Computed values

Within PBEsol, Si: silicon with 1 C, 1 O and 2 Si added, structure 442e41 is found to have an energy relative to the starting structure of -0.06 eV.